Computed values

W5Mo4 (space group C2/m), (100) surface, 14.1 Å film
functional: hybrid DFT (HSE06)
density of states within about 0.2 eV of the Fermi level: 0.666 states/eV per atom

tetragonal AuAl(001) surface (space group #129), 5.3-Å-thick slab
functional: DFT (LDA)
remark: doubtful
density of states within about 0.2 eV of the Fermi level: 0.294 states/eV per atom

orthorhombic Mn₅Fe₂Ni₃(110) surface (space group #65), 6.9-Å-thick slab
functional: DFT (PBEsol)
remark: doubtful
density of states within about 0.2 eV of the Fermi level: 1.016 states/eV per atom
spin polarisation near the Fermi level: 17.84 %
largest spin moment on one atom: 3.657 μB

tetragonal Zr₈Cu(001) surface (space group #139), 8.4-Å-thick slab
functional: DFT (LDA)
density of states within about 0.2 eV of the Fermi level: 1.199 states/eV per atom

tetragonal LaNiCuSi₂ (space group #119)
functional: DFT (PBEsol)
density of states within about 0.2 eV of the Fermi level: 0.440 states/eV per atom

tetragonal HfTi₄N₄(001) surface (space group #87), 4.2-Å-thick slab
functional: EV93
remark: doubtful
density of states within about 0.2 eV of the Fermi level: 0.508 states/eV per atom

tetragonal Sc₅CN₄(001) surface (space group #87), 6.7-Å-thick slab
functional: rev-vdW-DF2
density of states within about 0.2 eV of the Fermi level: 0.389 states/eV per atom

SrPdSb (space group P-6m2), (11-20) surface, 9.1 Å film
functional: DFT (PBEsol)
density of states within about 0.2 eV of the Fermi level: 0.707 states/eV per atom

orthorhombic Rh₃Zn₂Al(010) surface (space group #65), 6.3-Å-thick slab
functional: DFT (PBEsol)
density of states within about 0.2 eV of the Fermi level: 0.655 states/eV per atom

HfZrCuSi4 (space group Cmcm), (001) surface, 7.3 Å film
functional: DFT (r2SCAN)
density of states within about 0.2 eV of the Fermi level: 0.389 states/eV per atom

orthorhombic Cu₃BiSe₄(010) surface (space group #31), 13.7-Å-thick slab
functional: hybrid DFT (HSE06)
density of states within about 0.2 eV of the Fermi level: 0.553 states/eV per atom

orthorhombic AgAl₃ (space group #59)
functional: vdW-DF-cx
density of states within about 0.2 eV of the Fermi level: 0.296 states/eV per atom

hexagonal IrCo₂(112̄0) surface (space group #187), 5.2-Å-thick slab
functional: DFT (r2SCAN)
remark: not the ground state
density of states within about 0.2 eV of the Fermi level: 0.894 states/eV per atom
spin polarisation near the Fermi level: -53.64 %
largest spin moment on one atom: 2.215 μB

tetragonal V₈Sn(101) surface (space group #139), 11.5-Å-thick slab
functional: HISS
density of states within about 0.2 eV of the Fermi level: 0.469 states/eV per atom

MgRh2Si (space group Fm-3m), (110) surface, 4.2 Å film
functional: DFT (LDA)
remark: doubtful
density of states within about 0.2 eV of the Fermi level: 0.486 states/eV per atom

cubic MgRhNiIn (space group #216)
functional: DFT (LDA)
density of states within about 0.2 eV of the Fermi level: 0.560 states/eV per atom
mean Fermi velocity: 4.534 10⁵ m/s

Zr5RhZn4 (space group P4/mmm), (110) surface, 9.4 Å film
functional: hybrid DFT (HSE06)
density of states within about 0.2 eV of the Fermi level: 0.625 states/eV per atom

D022 VPt3 (space group I4/mmm), (100) surface, 5.8 Å film
functional: DFT (LDA)
density of states within about 0.2 eV of the Fermi level: 1.257 states/eV per atom
spin polarisation near the Fermi level: 24.99 %
largest spin moment on one atom: 1.388 μB

trigonal YScAu₂Ga₂(112̄0) surface (space group #164), 6.6-Å-thick slab
functional: HISS
density of states within about 0.2 eV of the Fermi level: 0.555 states/eV per atom

tetragonal VO(100) surface (space group #129), 12.6-Å-thick slab
functional: r²SCAN+D3(BJ)
density of states within about 0.2 eV of the Fermi level: 0.439 states/eV per atom

monoclinic Zn₂Ga₂Al₃(100) surface (space group #12), 17.1-Å-thick slab
functional: DFT (r2SCAN)
density of states within about 0.2 eV of the Fermi level: 0.336 states/eV per atom

Ca3Mg2Ag (space group P4/mmm), (110) surface, 5.2 Å film
functional: DFT (PBEsol)
density of states within about 0.2 eV of the Fermi level: 0.796 states/eV per atom

HfVGa (space group P4/nmm), (100) surface, 3.7 Å film
functional: hybrid DFT (HSE06)
density of states within about 0.2 eV of the Fermi level: 0.808 states/eV per atom

Mg₃La₄Sc, film with its surfaces parallel to the (110) planes, approximately 11 Å thick
functional: HSE03
density of states within about 0.2 eV of the Fermi level: 0.899 states/eV per atom

NiCu2Al2 (space group Cm), (010) surface, 7.1 Å film
functional: hybrid DFT (HSE06)
remark: doubtful
density of states within about 0.2 eV of the Fermi level: 0.240 states/eV per atom

Cu4Al (space group I4/m)
functional: N12
density of states within about 0.2 eV of the Fermi level: 0.288 states/eV per atom

Heusler ThAu₂In
functional: DFT (r2SCAN)
remark: doubtful
density of states within about 0.2 eV of the Fermi level: 0.416 states/eV per atom
mean Fermi velocity: 8.861 10⁵ m/s

rhombohedral Fe₆Co(0001) surface (space group #166), 5.7-Å-thick slab
functional: DFT (r2SCAN)
density of states within about 0.2 eV of the Fermi level: 0.837 states/eV per atom
spin polarisation near the Fermi level: -53.36 %
largest spin moment on one atom: 3.069 μB

hexagonal ZrTa₂NbN₄ (space group #187)
functional: hybrid DFT (HSE06)
density of states within about 0.2 eV of the Fermi level: 0.169 states/eV per atom

Mn2Ag2AsS6 (space group C2/m), (110) surface, 15.2 Å film
functional: DFT (LDA)
remark: not the ground state
density of states within about 0.2 eV of the Fermi level: 0.387 states/eV per atom
spin polarisation near the Fermi level: 0.40 %
largest spin moment on one atom: 3.548 μB

Ru3Ni (space group P-6m2), (11-20) surface, 8.0 Å film
functional: EV93
density of states within about 0.2 eV of the Fermi level: 1.449 states/eV per atom

rhombohedral Sc₄PtAu₂Zn(112̄0) surface (space group #166), 9.4-Å-thick slab
functional: DFT (PBEsol)
density of states within about 0.2 eV of the Fermi level: 0.897 states/eV per atom